Relaxed structures from a DFT study of the reaction N-SiHCl2* + NH2 → N-SiCl2(NH2)* + H (ligand's substitution by a radical; following N-H* + SiHCl3 → N-SiHCl2* + HCl; the grafted Si is bonded to one NH of the surface) on β-Si3N4(0001) with 6.0 NH2 and 6.0 NH per nm²

They can include metastable forms and reference structures, such as a clean host or a free molecule. Learned potentials proposed many of the starting structures, and made any amorphous part.

A slab (Cl2H47N70Si46, net moment 1 μB), relaxed in r2SCAN+rVV10 with the first 60 atoms held:
165
Lattice="13.1581 0 0 -6.5791 11.3953 0 0 0 25" pbc="T T F"
H 10.907 0.976 6
H 6.859 1.361 6
H 1.971 1.461 6
H 4.328 4.775 6
H 0.28 5.159 6
H 8.55 5.26 6
H -2.251 8.573 6
H 6.859 8.958 6
H 1.971 9.058 6
H 4.546 1.866 6.36
H -0.657 2.727 6.36
H 9.268 3.005 6.359
H -2.033 5.664 6.36
H 5.922 6.525 6.36
H 2.69 6.803 6.359
H 4.546 9.463 6.36
H -0.657 10.323 6.36
H -3.89 10.602 6.359
N 8.772 0 7.197
Si 10.487 0.212 7.197
Si 7.731 1.378 7.197
Si 1.52 2.207 7.197
N -0.203 2.392 7.197
N 4.609 2.426 7.197
N 8.752 2.779 7.197
N 2.193 3.798 7.197
Si 3.908 4.011 7.197
Si 1.152 5.177 7.197
Si 8.099 6.006 7.197
N -1.97 6.225 7.197
N 6.376 6.19 7.197
N 2.173 6.577 7.197
N -4.386 7.597 7.197
Si -2.672 7.809 7.197
Si 7.731 8.975 7.197
Si 1.52 9.804 7.197
N -0.203 9.989 7.197
N 4.609 10.023 7.197
N -4.406 10.375 7.197
N 4.386 0 8.649
N 10.985 1.02 8.649
N 1.97 1.372 8.649
N 6.782 1.406 8.649
Si 5.059 1.591 8.649
Si -1.152 2.42 8.649
Si 9.251 3.586 8.649
N -2.193 3.798 8.649
N 4.406 4.818 8.649
N 0.203 5.205 8.649
N 8.549 5.171 8.649
Si -1.52 5.39 8.649
Si 5.427 6.218 8.649
Si 2.672 7.384 8.649
N 4.386 7.597 8.649
N -2.173 8.617 8.649
N 1.97 8.969 8.649
N 6.782 9.003 8.649
Si 5.059 9.188 8.649
Si -1.152 10.017 8.649
Si -3.908 11.183 8.649
Si 10.492 0.202 10.104
Si 7.739 1.391 10.104
Si 1.504 2.208 10.102
N -0.221 2.391 10.096
N 4.618 2.413 10.094
N 8.761 2.793 10.095
N 2.192 3.798 10.13
Si 3.913 3.997 10.102
Si 1.158 5.188 10.102
Si 8.087 6.006 10.104
N -1.962 6.212 10.095
N 6.361 6.191 10.095
N 2.182 6.589 10.093
N -4.386 7.598 10.133
Si -2.664 7.798 10.104
Si 7.739 8.987 10.1
Si 1.504 9.803 10.103
N -0.22 9.987 10.095
N 4.617 10.01 10.096
N -4.399 10.389 10.094
N 2.193 11.393 10.134
N 4.387 0.003 11.641
N 10.988 1.001 11.56
N 1.95 1.377 11.556
N 6.799 1.421 11.557
Si 5.081 1.588 11.555
Si -1.164 2.407 11.559
Si 9.246 3.602 11.559
N -2.193 3.799 11.648
N 4.409 4.8 11.555
N 0.215 5.224 11.557
N 8.532 5.177 11.559
Si -1.506 5.386 11.557
Si 5.417 6.203 11.555
Si 2.672 7.397 11.55
N 4.388 7.596 11.647
N -2.169 8.6 11.559
N 1.945 8.967 11.561
N 6.795 9.016 11.556
Si 5.074 9.184 11.555
Si -1.166 10.008 11.555
Si -3.908 11.204 11.552
N -0.156 2.423 12.939
N 4.568 2.452 12.934
N 8.755 2.724 12.938
N 6.424 6.218 12.933
N -2.022 6.252 12.936
N 2.198 6.506 12.939
N -0.164 10.032 12.936
N 4.558 10.05 12.935
N -4.394 10.322 12.932
Si 10.475 0.233 13.03
Si 7.719 1.369 13.03
Si 1.538 2.208 13.022
Si 3.9 4.018 13.02
Si 1.142 5.152 13.02
Si 8.117 6.005 13.026
Si -2.678 7.826 13.027
Si 7.737 8.961 13.004
Si 1.526 9.822 13.013
N 2.195 3.797 13.178
N 8.77 7.598 13.193
N 2.189 11.394 13.191
H 4.174 1.82 13.629
H 9.502 2.685 13.632
H -0.496 3.095 13.627
H -2.426 5.618 13.626
H 2.994 6.392 13.573
H -3.636 10.273 13.613
H -0.507 10.706 13.62
H 6.035 6.818 13.657
H 4.223 9.41 13.65
H 1.833 7.875 14.138
N 10.911 1.122 14.439
N 6.721 1.303 14.426
N 2.104 1.379 14.427
N 4.329 4.923 14.422
N 0.141 5.099 14.424
N 8.672 5.178 14.433
N -2.244 8.729 14.431
N 1.97 8.864 14.392
N 6.746 8.995 14.447
H -0.517 5.858 14.538
H 6.175 9.827 14.538
H 1.805 0.426 14.57
H 11.886 1.355 14.561
H 6.068 2.051 14.602
H 8.368 4.226 14.58
H 5.298 5.118 14.617
H -1.271 8.954 14.58
H 5.073 7.883 15.096
H 10.512 0.722 15.281
H 7.153 0.961 15.273
H 2.065 1.916 15.281
H 3.807 4.73 15.264
H 0.659 4.956 15.281
H 8.642 5.714 15.288
H -2.675 8.416 15.289
H 7.274 8.827 15.294
Si 2.047 9.123 16.041
H 4.284 9.675 16.276
N 3.381 10.067 16.519
Cl 0.417 10.115 16.843
Cl 2.023 7.246 16.926
H 3.394 10.411 17.468

A slab (Cl2H46N70Si46), relaxed in r2SCAN+rVV10 with the first 60 atoms held:
164
Lattice="13.1581 0 0 -6.5791 11.3953 0 0 0 25" pbc="T T F"
H 10.907 0.976 6
H 6.859 1.361 6
H 1.971 1.461 6
H 4.328 4.775 6
H 0.28 5.159 6
H 8.55 5.26 6
H -2.251 8.573 6
H 6.859 8.958 6
H 1.971 9.058 6
H 4.546 1.866 6.36
H -0.657 2.727 6.36
H 9.268 3.005 6.359
H -2.033 5.664 6.36
H 5.922 6.525 6.36
H 2.69 6.803 6.359
H 4.546 9.463 6.36
H -0.657 10.323 6.36
H -3.89 10.602 6.359
N 8.772 0 7.197
Si 10.487 0.212 7.197
Si 7.731 1.378 7.197
Si 1.52 2.207 7.197
N -0.203 2.392 7.197
N 4.609 2.426 7.197
N 8.752 2.779 7.197
N 2.193 3.798 7.197
Si 3.908 4.011 7.197
Si 1.152 5.177 7.197
Si 8.099 6.006 7.197
N -1.97 6.225 7.197
N 6.376 6.19 7.197
N 2.173 6.577 7.197
N -4.386 7.597 7.197
Si -2.672 7.809 7.197
Si 7.731 8.975 7.197
Si 1.52 9.804 7.197
N -0.203 9.989 7.197
N 4.609 10.023 7.197
N -4.406 10.375 7.197
N 4.386 0 8.649
N 10.985 1.02 8.649
N 1.97 1.372 8.649
N 6.782 1.406 8.649
Si 5.059 1.591 8.649
Si -1.152 2.42 8.649
Si 9.251 3.586 8.649
N -2.193 3.798 8.649
N 4.406 4.818 8.649
N 0.203 5.205 8.649
N 8.549 5.171 8.649
Si -1.52 5.39 8.649
Si 5.427 6.218 8.649
Si 2.672 7.384 8.649
N 4.386 7.597 8.649
N -2.173 8.617 8.649
N 1.97 8.969 8.649
N 6.782 9.003 8.649
Si 5.059 9.188 8.649
Si -1.152 10.017 8.649
Si -3.908 11.183 8.649
Si 10.492 0.201 10.103
Si 7.738 1.39 10.103
Si 1.505 2.208 10.102
N -0.22 2.392 10.095
N 4.618 2.414 10.095
N 8.761 2.791 10.094
N 2.192 3.799 10.13
Si 3.914 3.999 10.102
Si 1.158 5.189 10.102
Si 8.086 6.007 10.102
N -1.962 6.212 10.094
N 6.361 6.191 10.094
N 2.182 6.59 10.094
N -4.386 7.597 10.132
Si -2.665 7.798 10.102
Si 7.738 8.988 10.103
Si 1.504 9.803 10.103
N -0.22 9.988 10.094
N 4.616 10.009 10.097
N -4.399 10.39 10.095
N 2.192 11.392 10.135
N 4.382 0.004 11.644
N 10.987 1.002 11.557
N 1.951 1.378 11.556
N 6.797 1.42 11.556
Si 5.078 1.589 11.556
Si -1.164 2.408 11.558
Si 9.246 3.601 11.557
N -2.193 3.798 11.647
N 4.411 4.802 11.555
N 0.216 5.226 11.557
N 8.531 5.175 11.556
Si -1.506 5.385 11.556
Si 5.42 6.205 11.556
Si 2.674 7.397 11.552
N 4.39 7.598 11.65
N -2.168 8.601 11.556
N 1.942 8.966 11.565
N 6.797 9.017 11.558
Si 5.078 9.186 11.558
Si -1.17 10.011 11.551
Si -3.914 11.201 11.556
N -0.155 2.426 12.936
N 4.571 2.454 12.939
N 8.751 2.727 12.938
N -2.024 6.25 12.934
N 6.424 6.218 12.937
N 2.201 6.51 12.944
N -0.166 10.043 12.932
N 4.559 10.056 12.936
N -4.404 10.324 12.938
Si 10.475 0.236 13.027
Si 7.718 1.37 13.027
Si 1.539 2.209 13.021
Si 3.902 4.021 13.019
Si 1.143 5.155 13.02
Si 8.118 6.007 13.021
Si -2.684 7.824 13.018
Si 7.724 8.962 13.024
Si 1.523 9.825 13.013
N 8.77 0.001 13.189
N 2.197 3.799 13.179
N -4.387 7.598 13.185
H 4.175 1.823 13.633
H 9.505 2.68 13.624
H -0.497 3.096 13.624
H -2.438 5.617 13.619
H 3.005 6.371 13.564
H 6.082 6.895 13.619
H -3.656 10.292 13.629
H -0.505 10.737 13.598
H 4.251 9.425 13.669
H 1.883 7.878 14.149
N 10.908 1.15 14.421
N 6.728 1.289 14.433
N 2.098 1.38 14.43
N 4.329 4.942 14.416
N 0.141 5.101 14.423
N 8.68 5.177 14.427
N -2.218 8.719 14.426
N 1.938 8.875 14.406
N 6.726 8.891 14.431
H -0.526 5.853 14.528
H -1.224 8.889 14.513
H 1.773 0.434 14.571
H 11.889 1.356 14.551
H 6.096 2.05 14.627
H 8.375 4.225 14.567
H 5.302 5.155 14.574
H 6.09 9.651 14.618
H 10.492 0.809 15.278
H 7.206 0.953 15.26
H 2.03 1.921 15.281
H 3.852 4.694 15.271
H 0.658 4.969 15.283
H 8.632 5.712 15.283
H -2.6 8.347 15.286
H 7.201 8.603 15.275
Si 2.066 9.17 16.043
H 0.034 10.321 16.334
N 1.01 10.385 16.59
Cl 3.926 9.808 16.691
Cl 1.81 7.344 16.994
H 1.112 10.736 17.53

A slab (Cl2H46N70Si46), relaxed in r2SCAN+rVV10 with the first 60 atoms held:
164
Lattice="13.1581 0 0 -6.5791 11.3953 0 0 0 25" pbc="T T F"
H 10.907 0.976 6
H 6.859 1.361 6
H 1.971 1.461 6
H 4.328 4.775 6
H 0.28 5.159 6
H 8.55 5.26 6
H -2.251 8.573 6
H 6.859 8.958 6
H 1.971 9.058 6
H 4.546 1.866 6.36
H -0.657 2.727 6.36
H 9.268 3.005 6.359
H -2.033 5.664 6.36
H 5.922 6.525 6.36
H 2.69 6.803 6.359
H 4.546 9.463 6.36
H -0.657 10.323 6.36
H -3.89 10.602 6.359
N 8.772 0 7.197
Si 10.487 0.212 7.197
Si 7.731 1.378 7.197
Si 1.52 2.207 7.197
N -0.203 2.392 7.197
N 4.609 2.426 7.197
N 8.752 2.779 7.197
N 2.193 3.798 7.197
Si 3.908 4.011 7.197
Si 1.152 5.177 7.197
Si 8.099 6.006 7.197
N -1.97 6.225 7.197
N 6.376 6.19 7.197
N 2.173 6.577 7.197
N -4.386 7.597 7.197
Si -2.672 7.809 7.197
Si 7.731 8.975 7.197
Si 1.52 9.804 7.197
N -0.203 9.989 7.197
N 4.609 10.023 7.197
N -4.406 10.375 7.197
N 4.386 0 8.649
N 10.985 1.02 8.649
N 1.97 1.372 8.649
N 6.782 1.406 8.649
Si 5.059 1.591 8.649
Si -1.152 2.42 8.649
Si 9.251 3.586 8.649
N -2.193 3.798 8.649
N 4.406 4.818 8.649
N 0.203 5.205 8.649
N 8.549 5.171 8.649
Si -1.52 5.39 8.649
Si 5.427 6.218 8.649
Si 2.672 7.384 8.649
N 4.386 7.597 8.649
N -2.173 8.617 8.649
N 1.97 8.969 8.649
N 6.782 9.003 8.649
Si 5.059 9.188 8.649
Si -1.152 10.017 8.649
Si -3.908 11.183 8.649
Si 10.492 0.202 10.103
Si 7.738 1.391 10.104
Si 1.505 2.207 10.103
N -0.22 2.392 10.096
N 4.618 2.413 10.095
N 8.761 2.792 10.094
N 2.192 3.798 10.131
Si 3.914 3.998 10.102
Si 1.158 5.187 10.102
Si 8.086 6.007 10.103
N -1.963 6.212 10.094
N 6.361 6.191 10.094
N 2.182 6.589 10.093
N -4.386 7.598 10.132
Si -2.665 7.798 10.103
Si 7.739 8.988 10.101
Si 1.504 9.803 10.102
N -0.22 9.988 10.096
N 4.616 10.01 10.095
N -4.399 10.39 10.095
N 2.192 11.393 10.135
Si 2.672 7.396 11.549
N 4.385 0.003 11.646
N 10.99 1.001 11.558
N 1.95 1.377 11.557
N 6.797 1.421 11.557
Si 5.078 1.588 11.557
Si -1.164 2.409 11.559
Si 9.246 3.601 11.557
N -2.193 3.799 11.648
N 4.41 4.802 11.555
N 0.215 5.224 11.557
N 8.531 5.175 11.557
Si -1.507 5.386 11.556
Si 5.419 6.205 11.555
N 4.388 7.597 11.649
N -2.168 8.6 11.558
N 1.946 8.967 11.561
N 6.795 9.018 11.556
Si 5.076 9.185 11.554
Si -1.167 10.008 11.556
Si -3.912 11.201 11.556
N -0.156 2.425 12.938
N 4.566 2.454 12.937
N 8.754 2.725 12.937
N 6.424 6.221 12.936
N -2.022 6.251 12.936
N 2.198 6.508 12.94
N -0.163 10.029 12.938
N 4.554 10.051 12.934
N -4.402 10.322 12.937
Si 10.474 0.236 13.027
Si 7.718 1.37 13.029
Si 1.538 2.209 13.022
Si 3.9 4.021 13.019
Si 1.141 5.154 13.02
Si 8.118 6.006 13.023
Si -2.681 7.826 13.025
Si 7.727 8.96 13.016
Si 1.527 9.824 13.01
N 8.768 0 13.19
N 2.195 3.799 13.179
N -4.388 7.598 13.186
H 4.164 1.821 13.628
H 9.503 2.685 13.629
H -0.497 3.097 13.626
H -2.432 5.619 13.622
H 2.997 6.38 13.567
H 6.075 6.884 13.627
H 4.186 9.409 13.629
H -3.643 10.272 13.617
H -0.506 10.705 13.622
H 1.853 7.878 14.134
N 10.907 1.129 14.433
N 6.722 1.3 14.427
N 2.103 1.38 14.427
N 4.33 4.94 14.415
N 0.141 5.104 14.425
N 8.677 5.176 14.428
N -2.246 8.729 14.429
N 1.989 8.869 14.389
N 6.718 8.922 14.429
H -0.526 5.857 14.529
H 6.118 9.73 14.536
H 1.803 0.425 14.562
H 11.882 1.358 14.566
H 6.061 2.042 14.598
H 8.368 4.225 14.572
H 5.306 5.139 14.577
H -1.273 8.952 14.579
H 10.485 0.758 15.276
H 7.157 0.968 15.275
H 2.048 1.913 15.284
H 3.849 4.697 15.268
H 0.659 4.973 15.284
H 8.641 5.713 15.283
H -2.681 8.419 15.287
H 7.239 8.745 15.279
Si 2.037 9.133 16.038
H 4.251 9.853 16.256
N 3.32 10.142 16.523
Cl 0.361 10.042 16.839
Cl 2.112 7.257 16.923
H 3.319 10.482 17.474

A slab (Cl2H46N70Si46), relaxed in r2SCAN+rVV10 with the first 60 atoms held:
164
Lattice="13.1581 0 0 -6.5791 11.3953 0 0 0 25" pbc="T T F"
H 10.907 0.976 6
H 6.859 1.361 6
H 1.971 1.461 6
H 4.328 4.775 6
H 0.28 5.159 6
H 8.55 5.26 6
H -2.251 8.573 6
H 6.859 8.958 6
H 1.971 9.058 6
H 4.546 1.866 6.36
H -0.657 2.727 6.36
H 9.268 3.005 6.359
H -2.033 5.664 6.36
H 5.922 6.525 6.36
H 2.69 6.803 6.359
H 4.546 9.463 6.36
H -0.657 10.323 6.36
H -3.89 10.602 6.359
N 8.772 0 7.197
Si 10.487 0.212 7.197
Si 7.731 1.378 7.197
Si 1.52 2.207 7.197
N -0.203 2.392 7.197
N 4.609 2.426 7.197
N 8.752 2.779 7.197
N 2.193 3.798 7.197
Si 3.908 4.011 7.197
Si 1.152 5.177 7.197
Si 8.099 6.006 7.197
N -1.97 6.225 7.197
N 6.376 6.19 7.197
N 2.173 6.577 7.197
N -4.386 7.597 7.197
Si -2.672 7.809 7.197
Si 7.731 8.975 7.197
Si 1.52 9.804 7.197
N -0.203 9.989 7.197
N 4.609 10.023 7.197
N -4.406 10.375 7.197
N 4.386 0 8.649
N 10.985 1.02 8.649
N 1.97 1.372 8.649
N 6.782 1.406 8.649
Si 5.059 1.591 8.649
Si -1.152 2.42 8.649
Si 9.251 3.586 8.649
N -2.193 3.798 8.649
N 4.406 4.818 8.649
N 0.203 5.205 8.649
N 8.549 5.171 8.649
Si -1.52 5.39 8.649
Si 5.427 6.218 8.649
Si 2.672 7.384 8.649
N 4.386 7.597 8.649
N -2.173 8.617 8.649
N 1.97 8.969 8.649
N 6.782 9.003 8.649
Si 5.059 9.188 8.649
Si -1.152 10.017 8.649
Si -3.908 11.183 8.649
Si 10.492 0.202 10.104
Si 7.738 1.391 10.104
Si 1.505 2.207 10.103
N -0.22 2.392 10.095
N 4.619 2.413 10.095
N 8.76 2.792 10.095
N 2.193 3.798 10.131
Si 3.914 3.998 10.102
Si 1.158 5.187 10.101
Si 8.086 6.006 10.104
N -1.963 6.212 10.094
N 6.361 6.191 10.095
N 2.181 6.589 10.093
N -4.386 7.597 10.133
Si -2.665 7.798 10.104
Si 7.739 8.987 10.101
Si 1.504 9.803 10.103
N -0.22 9.987 10.095
N 4.616 10.01 10.094
N -4.399 10.389 10.094
N 2.192 11.393 10.136
N 4.386 0.003 11.646
N 10.988 1.004 11.558
N 1.95 1.376 11.556
N 6.799 1.42 11.559
Si 5.08 1.588 11.558
Si -1.164 2.41 11.557
Si 9.245 3.6 11.559
N -2.194 3.799 11.647
N 4.41 4.802 11.555
N 0.213 5.222 11.554
N 8.529 5.174 11.559
Si -1.508 5.386 11.555
Si 5.417 6.205 11.555
Si 2.67 7.397 11.55
N 4.387 7.597 11.65
N -2.169 8.601 11.559
N 1.945 8.968 11.561
N 6.794 9.015 11.556
Si 5.075 9.184 11.551
Si -1.166 10.008 11.556
Si -3.91 11.201 11.555
N -0.155 2.428 12.936
N 4.567 2.455 12.937
N 8.757 2.72 12.939
N 6.423 6.224 12.937
N -2.024 6.251 12.935
N 2.191 6.505 12.935
N -0.161 10.03 12.937
N 4.559 10.054 12.927
N -4.4 10.321 12.936
Si 10.478 0.236 13.029
Si 7.72 1.365 13.032
Si 1.538 2.207 13.021
Si 3.899 4.022 13.019
Si 1.138 5.15 13.017
Si 8.118 6.007 13.025
Si -2.681 7.826 13.025
Si 7.727 8.961 13.014
Si 1.529 9.82 13.015
N 2.195 3.797 13.179
N 8.769 7.599 13.191
N 2.194 11.392 13.199
H 4.165 1.822 13.628
H 9.505 2.681 13.632
H -0.493 3.103 13.622
H -2.431 5.618 13.623
H 2.982 6.391 13.574
H 6.067 6.875 13.633
H 4.218 9.419 13.64
H -3.641 10.272 13.616
H -0.502 10.706 13.62
H 1.776 7.871 14.147
N 10.924 1.13 14.432
N 6.718 1.296 14.425
N 2.101 1.378 14.426
N 4.33 4.941 14.417
N 0.138 5.097 14.421
N 8.674 5.175 14.43
N -2.239 8.727 14.43
N 1.966 8.854 14.39
N 6.721 8.954 14.439
H 11.903 1.361 14.525
H -0.524 5.852 14.534
H 6.168 9.799 14.533
H 1.803 0.423 14.56
H 6.061 2.042 14.591
H 8.373 4.222 14.571
H 5.309 5.122 14.581
H -1.261 8.941 14.567
H 10.574 0.701 15.281
H 7.163 0.977 15.274
H 2.042 1.91 15.284
H 3.851 4.684 15.269
H 0.655 4.954 15.279
H 8.642 5.708 15.286
H -2.663 8.405 15.289
H 7.275 8.808 15.276
H 4.633 9.12 15.916
Si 2.295 9.078 16.013
N 3.867 9.655 16.31
Cl 1.941 7.25 16.932
Cl 1.066 10.422 16.986
H 4.096 9.958 17.246

A slab (Cl2H46N70Si46), relaxed in r2SCAN+rVV10 with the first 60 atoms held:
164
Lattice="13.1581 0 0 -6.5791 11.3953 0 0 0 27.5" pbc="T T F"
H 10.907 0.976 6
H 6.859 1.361 6
H 1.971 1.461 6
H 4.328 4.775 6
H 0.28 5.159 6
H 8.55 5.26 6
H -2.251 8.573 6
H 6.859 8.958 6
H 1.971 9.058 6
H 4.546 1.866 6.36
H -0.657 2.727 6.36
H 9.268 3.005 6.359
H -2.033 5.664 6.36
H 5.922 6.525 6.36
H 2.69 6.803 6.359
H 4.546 9.463 6.36
H -0.657 10.323 6.36
H -3.89 10.602 6.359
N 8.772 0 7.197
Si 10.487 0.212 7.197
Si 7.731 1.378 7.197
Si 1.52 2.207 7.197
N -0.203 2.392 7.197
N 4.609 2.426 7.197
N 8.752 2.779 7.197
N 2.193 3.798 7.197
Si 3.908 4.011 7.197
Si 1.152 5.177 7.197
Si 8.099 6.006 7.197
N -1.97 6.225 7.197
N 6.376 6.19 7.197
N 2.173 6.577 7.197
N -4.386 7.597 7.197
Si -2.672 7.809 7.197
Si 7.731 8.975 7.197
Si 1.52 9.804 7.197
N -0.203 9.989 7.197
N 4.609 10.023 7.197
N -4.406 10.375 7.197
N 4.386 0 8.649
N 10.985 1.02 8.649
N 1.97 1.372 8.649
N 6.782 1.406 8.649
Si 5.059 1.591 8.649
Si -1.152 2.42 8.649
Si 9.251 3.586 8.649
N -2.193 3.798 8.649
N 4.406 4.818 8.649
N 0.203 5.205 8.649
N 8.549 5.171 8.649
Si -1.52 5.39 8.649
Si 5.427 6.218 8.649
Si 2.672 7.384 8.649
N 4.386 7.597 8.649
N -2.173 8.617 8.649
N 1.97 8.969 8.649
N 6.782 9.003 8.649
Si 5.059 9.188 8.649
Si -1.152 10.017 8.649
Si -3.908 11.183 8.649
Si 10.492 0.201 10.103
Si 7.738 1.39 10.103
Si 1.505 2.208 10.102
N -0.22 2.392 10.095
N 4.618 2.414 10.095
N 8.761 2.791 10.094
N 2.192 3.799 10.13
Si 3.914 3.999 10.102
Si 1.158 5.189 10.102
Si 8.086 6.007 10.102
N -1.962 6.212 10.094
N 6.361 6.191 10.094
N 2.182 6.59 10.094
N -4.386 7.597 10.132
Si -2.665 7.798 10.102
Si 7.738 8.988 10.103
Si 1.504 9.803 10.103
N -0.22 9.988 10.094
N 4.616 10.009 10.097
N -4.399 10.39 10.095
N 2.192 11.392 10.135
N 4.382 0.004 11.644
N 10.987 1.002 11.557
N 1.951 1.378 11.556
N 6.797 1.42 11.556
Si 5.078 1.589 11.556
Si -1.164 2.408 11.558
Si 9.246 3.601 11.557
N -2.193 3.798 11.647
N 4.411 4.802 11.555
N 0.216 5.226 11.557
N 8.531 5.175 11.556
Si -1.506 5.385 11.556
Si 5.42 6.205 11.556
Si 2.674 7.397 11.552
N 4.39 7.598 11.65
N -2.168 8.601 11.556
N 1.942 8.966 11.565
N 6.797 9.017 11.558
Si 5.078 9.186 11.558
Si -1.17 10.011 11.551
Si -3.914 11.201 11.556
N -0.155 2.426 12.936
N 4.571 2.454 12.939
N 8.751 2.727 12.938
N -2.024 6.25 12.934
N 6.424 6.218 12.937
N 2.201 6.51 12.944
N -0.166 10.043 12.932
N 4.559 10.056 12.936
N -4.404 10.324 12.938
Si 10.475 0.236 13.027
Si 7.718 1.37 13.027
Si 1.539 2.209 13.021
Si 3.902 4.021 13.019
Si 1.143 5.155 13.02
Si 8.118 6.007 13.021
Si -2.684 7.824 13.018
Si 7.724 8.962 13.024
Si 1.523 9.825 13.013
N 8.77 0.001 13.189
N 2.197 3.799 13.179
N -4.387 7.598 13.185
H 4.175 1.823 13.633
H 9.505 2.68 13.624
H -0.497 3.096 13.624
H -2.438 5.617 13.619
H 3.005 6.371 13.564
H 6.082 6.895 13.619
H -3.656 10.292 13.629
H -0.505 10.737 13.598
H 4.251 9.425 13.669
H 1.883 7.878 14.149
N 10.908 1.15 14.421
N 6.728 1.289 14.433
N 2.098 1.38 14.43
N 4.329 4.942 14.416
N 0.141 5.101 14.423
N 8.68 5.177 14.427
N -2.218 8.719 14.426
N 1.938 8.875 14.406
N 6.726 8.891 14.431
H -0.526 5.853 14.527
H -1.224 8.889 14.513
H 1.773 0.434 14.571
H 11.889 1.356 14.551
H 6.096 2.05 14.627
H 8.375 4.225 14.567
H 5.302 5.155 14.574
H 6.09 9.651 14.618
H 10.492 0.809 15.278
H 7.206 0.953 15.26
H 2.03 1.921 15.281
H 3.852 4.694 15.271
H 0.658 4.969 15.283
H 8.632 5.712 15.283
H -2.6 8.347 15.286
H 7.201 8.603 15.275
Si 2.066 9.17 16.043
H 0.034 10.321 16.334
N 1.01 10.385 16.59
Cl 3.926 9.808 16.691
Cl 1.81 7.344 16.994
H 1.112 10.736 17.53

A slab (Cl2H46N70Si46), relaxed in r2SCAN+rVV10 with the first 60 atoms held:
164
Lattice="13.1581 0 0 -6.5791 11.3953 0 0 0 27.5" pbc="T T F"
H 10.907 0.976 6
H 6.859 1.361 6
H 1.971 1.461 6
H 4.328 4.775 6
H 0.28 5.159 6
H 8.55 5.26 6
H -2.251 8.573 6
H 6.859 8.958 6
H 1.971 9.058 6
H 4.546 1.866 6.36
H -0.657 2.727 6.36
H 9.268 3.005 6.359
H -2.033 5.664 6.36
H 5.922 6.525 6.36
H 2.69 6.803 6.359
H 4.546 9.463 6.36
H -0.657 10.323 6.36
H -3.89 10.602 6.359
N 8.772 0 7.197
Si 10.487 0.212 7.197
Si 7.731 1.378 7.197
Si 1.52 2.207 7.197
N -0.203 2.392 7.197
N 4.609 2.426 7.197
N 8.752 2.779 7.197
N 2.193 3.798 7.197
Si 3.908 4.011 7.197
Si 1.152 5.177 7.197
Si 8.099 6.006 7.197
N -1.97 6.225 7.197
N 6.376 6.19 7.197
N 2.173 6.577 7.197
N -4.386 7.597 7.197
Si -2.672 7.809 7.197
Si 7.731 8.975 7.197
Si 1.52 9.804 7.197
N -0.203 9.989 7.197
N 4.609 10.023 7.197
N -4.406 10.375 7.197
N 4.386 0 8.649
N 10.985 1.02 8.649
N 1.97 1.372 8.649
N 6.782 1.406 8.649
Si 5.059 1.591 8.649
Si -1.152 2.42 8.649
Si 9.251 3.586 8.649
N -2.193 3.798 8.649
N 4.406 4.818 8.649
N 0.203 5.205 8.649
N 8.549 5.171 8.649
Si -1.52 5.39 8.649
Si 5.427 6.218 8.649
Si 2.672 7.384 8.649
N 4.386 7.597 8.649
N -2.173 8.617 8.649
N 1.97 8.969 8.649
N 6.782 9.003 8.649
Si 5.059 9.188 8.649
Si -1.152 10.017 8.649
Si -3.908 11.183 8.649
Si 10.492 0.202 10.103
Si 7.738 1.391 10.104
Si 1.505 2.207 10.103
N -0.22 2.392 10.096
N 4.618 2.413 10.095
N 8.761 2.792 10.094
N 2.192 3.798 10.131
Si 3.914 3.998 10.102
Si 1.158 5.187 10.102
Si 8.086 6.007 10.103
N -1.963 6.212 10.094
N 6.361 6.191 10.094
N 2.182 6.589 10.093
N -4.386 7.598 10.132
Si -2.665 7.798 10.103
Si 7.739 8.988 10.101
Si 1.504 9.803 10.102
N -0.22 9.988 10.096
N 4.616 10.01 10.095
N -4.399 10.39 10.095
N 2.192 11.393 10.135
Si 2.672 7.396 11.549
N 4.385 0.003 11.646
N 10.99 1.001 11.558
N 1.95 1.377 11.557
N 6.797 1.421 11.557
Si 5.078 1.588 11.557
Si -1.164 2.409 11.559
Si 9.246 3.601 11.557
N -2.193 3.799 11.648
N 4.41 4.802 11.555
N 0.215 5.224 11.557
N 8.53 5.175 11.557
Si -1.507 5.386 11.556
Si 5.419 6.205 11.555
N 4.388 7.597 11.649
N -2.168 8.6 11.558
N 1.946 8.967 11.561
N 6.795 9.018 11.556
Si 5.076 9.185 11.554
Si -1.167 10.008 11.556
Si -3.912 11.201 11.556
N -0.156 2.425 12.938
N 4.566 2.454 12.937
N 8.754 2.725 12.937
N 6.424 6.221 12.936
N -2.022 6.251 12.936
N 2.198 6.508 12.94
N -0.163 10.029 12.938
N 4.554 10.051 12.934
N -4.402 10.322 12.937
Si 10.474 0.236 13.027
Si 7.718 1.37 13.029
Si 1.538 2.209 13.022
Si 3.9 4.021 13.019
Si 1.141 5.154 13.02
Si 8.118 6.006 13.023
Si -2.681 7.826 13.025
Si 7.727 8.96 13.016
Si 1.527 9.824 13.01
N 8.768 0 13.19
N 2.195 3.799 13.179
N -4.388 7.598 13.186
H 4.163 1.821 13.628
H 9.503 2.685 13.629
H -0.497 3.097 13.626
H -2.432 5.619 13.622
H 2.997 6.38 13.567
H 6.075 6.884 13.627
H 4.186 9.409 13.629
H -3.643 10.272 13.617
H -0.506 10.705 13.622
H 1.853 7.878 14.134
N 10.907 1.129 14.433
N 6.722 1.3 14.427
N 2.103 1.38 14.427
N 4.33 4.94 14.415
N 0.141 5.104 14.425
N 8.677 5.176 14.428
N -2.246 8.729 14.429
N 1.989 8.869 14.389
N 6.718 8.922 14.429
H -0.526 5.857 14.529
H 6.118 9.73 14.536
H 1.803 0.425 14.562
H 11.882 1.358 14.565
H 6.061 2.042 14.598
H 8.368 4.225 14.572
H 5.306 5.139 14.577
H -1.273 8.952 14.579
H 10.485 0.758 15.276
H 7.157 0.968 15.275
H 2.048 1.913 15.284
H 3.849 4.697 15.268
H 0.659 4.973 15.284
H 8.641 5.713 15.283
H -2.681 8.419 15.287
H 7.239 8.745 15.279
Si 2.037 9.133 16.038
H 4.251 9.853 16.256
N 3.32 10.142 16.523
Cl 0.361 10.042 16.839
Cl 2.112 7.257 16.923
H 3.319 10.482 17.474
